First-principles data

formula	method	remark	result
Co$_2$Si(001) on top of ScSi(010)	r2SCAN+rVV10	-	ideal work of separation 3.60 J m⁻²; shortest nearest-neighbor distance across the interface 2.23 Å; work function of Co$_2$Si minus that of ScSi 2.10 eV
MgI$_2$(0001) on top of Bi$_2$O$_3$(10-1)	r2SCAN+rVV10	-	ideal work of separation 0.183 J m⁻²; shortest nearest-neighbor distance across the interface 3.41 Å; interface dipole Δ -0.139 eV
FePt(100) on BiAlO$_3$(11-20)	r2SCAN+rVV10 with HSE06 band edges	this method failed a lab check: a barrier's change between two metals on one substrate	φ$_{Bn}$ 1.43 eV; φ$_{Bp}$ 2.25 eV
Ir(111) on top of RuAl(111)	r2SCAN+rVV10	-	ideal work of separation 4.91 J m⁻²; shortest nearest-neighbor distance across the interface 2.37 Å; work function of Ir minus that of RuAl 0.927 eV
Ir(111) on top of Ba$_2$ZnN$_2$(110)	r2SCAN+rVV10	this method failed a lab check: work of separation	ideal work of separation 1.94 J m⁻²
LaOI/Sb$_2$Te$_3$ vdW heterojunction	r2SCAN+rVV10 with HSE06 band edges	-	conduction-band offset (LaOI minus Sb$_2$Te$_3$) 1.95 eV
Ta$_3$B$_2$(100) on top of Ag$_3$Sn(001)	r2SCAN+rVV10	-	ideal work of separation 2.69 J m⁻²; shortest nearest-neighbor distance across the interface 2.32 Å; work function of Ta$_3$B$_2$ minus that of Ag$_3$Sn -0.229 eV
Hf(0001) on top of MgSe$_2$(100)	r2SCAN+rVV10	-	shortest nearest-neighbor distance across the interface 2.57 Å; interface dipole Δ 0.808 eV
RuSi(100)/InSb(100) heterojunction, lattice match 2	r2SCAN+rVV10 with HSE06 band edges	-	valence-band offset (RuSi minus InSb) -0.0835 eV; conduction-band offset (RuSi minus InSb) 0.524 eV
Ba$_2$MgWO$_6$(100)/BaSnO$_3$(100) heterojunction	r2SCAN+rVV10 with HSE06 band edges	-	valence-band offset (Ba$_2$MgWO$_6$ minus BaSnO$_3$) -0.201 eV; conduction-band offset (Ba$_2$MgWO$_6$ minus BaSnO$_3$) 1.50 eV
HgI$_2$(001) on top of CdSnAs$_2$(110), lattice match 2	r2SCAN+rVV10	-	ideal work of separation 0.359 J m⁻²; shortest nearest-neighbor distance across the interface 2.49 Å; interface dipole Δ -0.165 eV
Fm-3m Al(100) on C2/m MgMoO4(110)	r2SCAN+rVV10	this method failed a lab check: work of separation	ideal work of separation 0.433 J m⁻²